Task: estimate the rev-vdW-DF2 result for atomic H adsorbed on Si-terminated MnP-type RhSi(011) (axes b < a < c) precovered with 10.1 Si per nm² (simulation cell of 1.58 nm² in the surface plane) (remark: the surface itself rearranges; the search may have missed a lower arrangement of the layer).
Answer: net adsorbate charge (Bader partitioning of the electron density) -0.62 e, Δφ on adsorption -0.03 eV and highest unscaled harmonic adsorbate frequency ω<sub>max</sub> 2083 cm^-1

Q: What does r²SCAN give for an In atom (bonded to 6 O at 2.09 to 2.35 Å) in amorphous oxide of In and Ga in the atomic ratio 1:1 (defect-free quenched configuration #7) (remark: such values missed their lab check, which had only other elements; a learned potential made the glass)?
A: The quadrupole coupling constant C_Q of ¹¹⁵In is -198 MHz and the η (EFG) is 0.19.

Q: What does LDA give for polar orthorhombic (Pca21) HfO2 with La on 3.12% of the cation sites and V on 3.12% of the cation sites (stress-free, one quasi-random Hf30LaVO64 cell) (remark: not checked against measurements)?
A: The lattice parameter a is 5.202 Å, the lattice constant b is 4.990 Å and the unit-cell edge c is 5.014 Å.

Task: estimate the r²SCAN result for O-site C with added H close to the a-SiO<sub>2</sub>/a-InGaZnO<sub>4</sub> interface (6.7 Å into the a-InGaZnO<sub>4</sub> from interface 2) (remark: one site in one model; includes a wider rearrangement of the stack; an unsure charge correction; not checked against measurements).
Answer: binding energy of H relative to a free H atom (positive if bound), charge state +4 before and after binding 2.01 eV

Task: estimate the harmonic transition-state theory on RPBE//rev-vdW-DF2 result for the dissociation of adsorbed SiH<sub>2</sub>OH into adsorbed SiH<sub>2</sub> and OH on the Si-terminated Mo<sub>5</sub>Si<sub>3</sub>(110) surface.
Answer: lg(k<sub>fwd</sub>/s⁻¹) at 200 °C 3.5, lg(k<sub>fwd</sub>/s⁻¹) at 300 °C 5.1, lg(k<sub>fwd</sub>/s⁻¹) at 400 °C 6.3 and log10 of the site-normalized backward rate constant in s⁻¹ at unit coverages, 300 °C 9.3

Task: estimate the ωB97M-V/SMD//B3LYP-D4 result for the third transition state in the aqueous cleavage of the Ge-Ge bond of Ge(OH)3-GeH3 (a cluster model of germanium) by NH2O⁻ (3 further explicit waters, etchant at 1 mol/L, associative path; at this point: H transfer).
Answer: IAO atomic charge at the Ge centre 1.73 e and net atomic charge of the leaving Ge from IAO population analysis -0.07 e

Task: estimate the r2SCAN on HSE06 geometries result for a complex of nitrogen substituting for carbon and sulfur substituting for carbon in 4H-carborundum (4H polytype, charge 0, spin 1/2, on the hexagonal site of C and the quasi-cubic site of C, about Cs symmetry, nucleus: N with 4 Si at 1.82 to 2.03 Å, part of the defect, 5.2 Å from the atom with the most spin) (remark: probably depends on the cell's size; in a test radical the isotropic part was over 25% off the all-electron value).
Answer: ¹⁴N Fermi contact hyperfine constant 0.55 MHz and dipolar hyperfine coupling T of ¹⁴N (A∥ = A<sub>iso</sub> + 2T) 0.19 MHz

Q: What does r2SCAN+rVV10//rev-vdW-DF2 give for O on tetragonal WSi<sub>2</sub>(112), Si-terminated and precovered with 12.9 O adatoms/nm² (simulation cell of 1.24 nm² in the surface plane) (remark: the same calculation in rev-vdW-DF2 missed its lab check on clean surfaces; the surface itself rearranges; the layer rearranges into a higher form than its reference, and a lower one may exist; may include a further rebuilding of the surface)?
A: The formation energy w.r.t. H<sub>2</sub>O(g) + H<sub>2</sub>(g) is -1.19 eV and the change in adsorption energy relative to the clean surface (positive = weaker binding) is -0.12 eV.

Q: What does DD-PBE0 on HSE06 geometries give for a complex of lutetium substituting for hafnium and titanium substituting for hafnium in m-hafnium(IV) oxide (charge +1, spin 1, about C1 symmetry, nucleus: Ti with 7 O at 1.82 to 2.22 Å, part of the defect, 2.08 Å from the atom with the most spin) (remark: transition-metal guests' couplings missed their lab check; much of the isotropic part may be the PAW potential's error; the orbital term is left out, and may be large)?
A: The ⁴⁷Ti Fermi contact term a<sub>iso</sub> is 1.67 MHz.

Task: estimate the HSE06 on r2SCAN geometries result for an H atom (neighbours In at 1.81 Å (which has 4 O), In at 2.15 Å (5 O); nearest O at 2.58 and 2.64 Å) at an O vacancy holding one H (charge +1; as H on metal; the missing O was bonded to 3 In; nearest metals In at 2.0 Å, In at 2.3 Å, In at 2.4 Å, In at 3.1 Å and In at 3.2 Å) in amorphous oxide of In and Zn in the atomic ratio 2:1 (remark: such values missed their lab check, which had only other elements; a learned potential made the glass; the structure isn't a minimum in HSE06).
Answer: NQCC C_Q for ²H 0.042 MHz and η (EFG) 0.63

Task: estimate the RPBE ΔSCF on r2SCAN+rVV10 geometries result for an N atom (in H3N2; bonded to 2 H and N, and to Ti of the surface) of the adsorbed product of the step N2H4 → NHNH2* + H* (N2H4 dissociates at a bond to H) on bare, unpassivated (100) TiN (adsorbate coverage of 0.86 per nm²) (remark: its lab check passed, but had no case like this; the program warned about the relaxation's electronic state; the product may have lower forms).
Answer: E<sub>B</sub>(N 1s) (E<sub>F</sub> = 0, calibrated to one experimental line) 400.68 eV and N 1s BE shift from the substrate signal 3.46 eV

Task: estimate the CCSD(T)//ωB97X-D3(BJ) result for the gas-phase dissociative ionization e⁻ + GeCl2(OMe2) → GeCl2⁺ + Me2O + 2 e⁻ (remark: not checked against measurements).
Answer: thermodynamic energy threshold E<sub>thr</sub> at 0 K 10.86 eV

Task: estimate the r2SCAN on r2SCAN+rVV10 geometries result for an unsupported (111) nanosheet comprising 6 cationic layers of orthorhombic Pca21-Hf<sub>0.5</sub>Zr<sub>0.5</sub>O<sub>2</sub> (polar axis c, Hf and Zr in alternating planes, 1×2 cell, with 2 OH⁻ on the positive face and 2 H⁺ on the negative face, doped with 2 La for Hf and 1 O vacancy per 91 Å² cell, dopants in the outermost cation layer at the negative face) (remark: not checked against measurements; includes a lasting rearrangement of the host).
Answer: solution energy (hexagonal La<sub>2</sub>O<sub>3</sub> consumed, monoclinic HfO<sub>2</sub> formed) -1.039 eV per La

Q: What does rev-vdW-DF2 give for Ir in place of one Mo atom 2.4 Å below the Si-terminated Mo3Si(110) surface (remark: this method missed its lab check on pure metals)?
A: The substitution energy of Ir for Mo relative to bulk Ir and bulk Mo is 0.43 eV and the seg. energy (ref. like site at depth 4.1 Å, negative favors this site) is -0.30 eV.

Task: estimate the harmonic transition-state theory on rev-vdW-DF2 result for the reaction Co(acac)3* → Co(CH3C(O)CHC(CH2)O)(acac)2* + H* on Co/Si-terminated CoSi(100) precovered with 2.6 CH3 per nm² (1.56 nm² cell, acac: acetylacetonate) (remark: this method missed its lab check on clean surfaces' barriers; may be too fast, as any rise to the separated fragments isn't counted).
Answer: lg(k<sub>fwd</sub>/s⁻¹) at 200 °C 6.2, lg(k<sub>fwd</sub>/s⁻¹) at 300 °C 7.2 and lg(k<sub>fwd</sub>/s⁻¹) at 400 °C 7.9

Q: What does r²SCAN give for an In atom (neighbours O at 2.12, 2.12, 2.20, 2.23, 2.27 and 2.30 Å; nearest metal Zn at 2.83 Å) in amorphous 5:1:6 indium-gallium-zinc oxide (defect-free quenched configuration #5) (remark: not checked against measurements; a learned potential made the glass)?
A: The initial-state In 1s core-level shift (CLS) from the mean In binding energy in the defect-free film is -0.13 eV.

Q: What does rev-vdW-DF2 on r2SCAN+rVV10 geometries give for the reaction Si-O + H2S → Si-SH + H-O of one molecule with one Si-O bond in a-SiOCN (11 at.% H, Si<sub>40</sub>O<sub>40</sub>N<sub>18</sub>C<sub>10</sub>H<sub>14</sub> supercell) (one representative 1.66 Å bond in a 120° Si–O–Si linkage, with 2 O, 1 N and 1 C ligands on the attacked Si and 2 Si on the leaving O) (remark: the same calculation in r2SCAN+rVV10 missed its lab check on reaction energies; the glass is a bond-switching model; the attacked bond doesn't fully break)?
A: The overall reaction energy from the free gas molecule and guest-free glass to the product (negative if downhill) is 2.23 eV.

Q: What does r²SCAN give for a Ga atom (bonded to 6 O; 3.18 Å from the defect) at an O vacancy holding one H (charge -1; as H on metal; the missing O was bonded to 3 Ga; nearest metals Ga at 1.7 Å, Ga at 1.7 Å, Ga at 2.0 Å, Ga at 3.3 Å and Ga at 3.3 Å) in amorphous Ga2O3 (remark: such values missed their lab check; a learned potential made the glass; metals trap two of the electrons)?
A: The ⁷¹Ga QCC (C_Q) is 15.5 MHz and the η (EFG) is 0.88.

Q: What does transition-state theory on r2SCAN+rVV10 give for the reaction Nb-O + H2S → Nb-SH + H-O of one molecule with one Nb-O bond in amorphous Nb2O5 (at one 1.94 Å bond picked as typical, with the attacked Nb bonded to 7 O, and the leaving O to 2 Nb at an angle of 166° to the bond) (remark: not checked against measurements; a learned potential made the glass; other bonds change too; the search is unsure in glasses with a metal; the attacked bond doesn't fully break; no tunnelling or back reaction)?
A: The intrinsic rate constant at 400 °C with the molecule in place at the bond (log10 of the value in s⁻¹) is 10.7, the decadic logarithm of the rate in s⁻¹, normalised per bond, with the dissolved molecules in equilibrium with 1 bar of gas at 400 °C is -1.5, the intrinsic rate constant at 900 °C with the molecule in place at the bond (log10 of the value in s⁻¹) is 11.5 and the decadic logarithm of the rate in s⁻¹, normalised per bond, with the dissolved molecules in equilibrium with 1 bar of gas at 900 °C is 1.0.

Q: What does HSE06 on r2SCAN geometries give for an In atom (bonded to 5 O; 3.95 Å from the defect) at an O vacancy (charge +2; the missing O was bonded to 4 In; nearest metals In at 2.2 Å, In at 2.4 Å, In at 2.5 Å, In at 2.8 Å and Zn at 3.3 Å) in amorphous 3:1:1 indium-gallium-zinc oxide (remark: such values missed their lab check, which had only other elements; a learned potential made the glass; includes a lasting rearrangement of the glass)?
A: The quadrupole coupling constant C_Q of ¹¹⁵In is -356 MHz.

Q: What does r2SCAN+rVV10//rev-vdW-DF2 give for the reaction 1/2 [CoCl2]2(g) + 5/6 Si3H8(g) → CoSi2(s) + 1/2 SiCl4(g) + 10/3 H2(g) (remark: this method missed its lab check, putting depositions too far uphill)?
A: The reaction energy without zero-point or thermal corrections is -3.64 eV, the free energy change of the reaction at 200 °C, 1 bar of each gas is -4.61 eV, the free energy change of the reaction at 300 °C, 1 bar of each gas is -4.79 eV and the free energy change of the reaction at 400 °C, 1 bar of each gas is -4.97 eV.

Task: estimate the r²SCAN result for K on W's site in W2C [P-31m].
Answer: partial charge on potassium from Bader analysis 0.52 e, magnetic moment on the K atom 0 Bohr magnetons, Ω<sub>rel</sub> 9.2 Å^3, nearest K–C separation 2.29 Å and nearest K–W separation 2.90 Å

Task: estimate the r2SCAN+rVV10 result for the reaction AsH2C(CH3)3(g) → AsHC(CH3)3* + H* (dissociative adsorption; AsHC(CH3)3 goes to the Ge rest atom and H to the Ge adatom) at an adatom and the nearest rest atom (bare Ge and bare Ge) on clean Ge(111) 2×2 surface with Ge adatoms (1.66 nm² slab cell).
Answer: r(As-Ge), bond formed, in the product geometry 2.45 Å and r(H-Ge), bond formed, in the product geometry 1.55 Å

Q: What does HSE06 give for a complex of copper substituting for zinc and the zinc self-interstitial in wurtzite zinc monoxide [#186] (lowest formation energy configuration for each q) (remark: not checked against measurements)?
A: The lowest principal value of the elastic dipole tensor for q = +1, E<sub>F</sub> = E<sub>VBM</sub> (positive = expansive) is 12.8 eV, the P<sub>2</sub> (principal elastic dipole components ordered P<sub>1</sub> ≤ P<sub>2</sub> ≤ P<sub>3</sub>, positive = expansive), q = +1, E<sub>F</sub> = E<sub>VBM</sub> is 13.6 eV and the largest elastic dipole eigenvalue at charge +1, Fermi energy at the valence-band maximum (positive if the lattice expands) is 17.5 eV.

Q: What does DD-RSH-CAM give for a tungsten interstitial defect in bixbyite lanthanum sesquioxide (remark: a lower state may be missing; a charge may not be stable; this method missed its lab check on levels)?
A: The zero-phonon line for hole capture in charge state +4 is 3.27 eV, the relaxation energy for hole capture in charge state +4 is 1.31 eV, the ⟨ħω⟩ (h⁺ capture, initial q = +4) is 65 meV, the lower-bound estimate of the Huang–Rhys parameter S for hole trapping in charge state +4 is 20.1, the classical barrier ΔE<sub>b</sub> for non-radiative hole capture in the +4 charge state is 0.73 eV and the E<sub>em</sub> (radiative h⁺ capture, initial charge +4) is 1.96 eV.

Task: estimate the ωB97M-V/C-PCM//B3LYP-D4 result for the aqueous-phase H<sub>2</sub>O<sub>2</sub>/HF oxidation of the Si–Si bond in a Si(SiH<sub>3</sub>)<sub>2</sub>F-SiH<sub>3</sub> cluster representing silicon (stepwise oxidation by 1 molar preassociated etchant with 3 added explicit waters) (remark: this method missed its lab check; the change with temperature is unreliable).
Answer: log10(k<sub>Eyring</sub>/s⁻¹) per bond at 80 °C with 1 mol/L pre-associated etchant -3.1

Task: estimate the rev-vdW-DF2 result for the reaction Al(CH3)2Cl* → Al(CH3)2* + Cl* on Al-terminated θ-CuAl2(001) precovered with 6.8 I per nm² (1.46 nm² cell) (remark: the saddle has no imaginary mode on a rigid slab; the surface itself rearranges).
Answer: stretched Al-Cl bond length in the TS geometry (bond breaking) 2.71 Å, Bader charge on the adsorbate in the transition state (net) -0.15 e and ZPE correction to E<sub>a</sub>,fwd 0.00 eV

Q: What does HSE06 on r2SCAN+rVV10 geometries give for P21/c HfO<sub>2</sub> with 6.25% of the cations replaced by Al and 6.25% by Ta (film constrained in plane to the (001) net of the polar phase, biaxially strained by -2%, own lowest-energy orientation, alloy modeled by one Hf<sub>28</sub>Al<sub>2</sub>Ta<sub>2</sub>O<sub>64</sub> SQS) (remark: not checked against measurements)?
A: The highest occupied level relative to that of the polar Pca2_1 film, aligned at the anions is -0.04 eV and the conduction band minimum relative to that of the polar Pca21 film (aligned at the anions) is -0.17 eV.

Q: What does G0W0@r2SCAN + r2SCAN relaxation energies give for a chlorine interstitial defect in zircon (ZrSiO<sub>4</sub>) (remark: a lower state may be missing; the host's gap may be too narrow; not converged with the cell's size; not checked against measurements)?
A: The E(+1/−1) - E<sub>VBM</sub> is 2.84 eV.

Task: estimate the r2SCAN+rVV10 result for the reaction Si-C + CH3OH → Si-OCH3 + H-C of one molecule with one Si-C bond in amorphous SiBCN with 8% H (modelled as Si28B24N54C8H10) (at one 1.81 Å bond picked as typical, with the attacked Si bonded to 2 N and 2 C, and the leaving C to 2 B and 2 Si at angles of 81°, 104° and 132° to the bond, at the transition state) (remark: the glass is a bond-switching model; other bonds change too; the attacked bond doesn't fully break).
Answer: distance of the departing carbon atom from the attacked silicon atom 1.93 Å, distance from the molecule-derived O to the attacked Si site 1.93 Å, d(O_molecule–H_transferred) 1.52 Å and d(C_leaving–H_transferred) 1.13 Å

Q: What does harmonic transition-state theory on r2SCAN+rVV10//rev-vdW-DF2 give for HCOOH* → COOH* + H* on Ir(111) precovered with 2.9 PF<sub>3</sub>/nm² (simulation cell of 1.03 nm² in the surface plane) (remark: the same calculation in rev-vdW-DF2 missed its lab check on clean surfaces' barriers; any barrier to entering the layer is left out)?
A: The log10(s<sub>r</sub>) at 300 °C, with s<sub>r</sub> the reactive sticking coefficient without blocking by the layer is -1.0.

Q: What does HISS give for a germanium dangling bond back-bonded to three germanium atoms near the interface of GeO<sub>2</sub> with Ge(001) (1.5 Å into the Ge from interface 2, total charge 0, reaction: Ge-H + HF → Ge-F + H2) (remark: one path at one site in one model; the reactants have a lower arrangement; not checked against measurements)?
A: The E<sub>a</sub> (forward) is 1.93 eV and the ΔE = E<sub>final</sub> − E<sub>initial</sub> is 0.13 eV.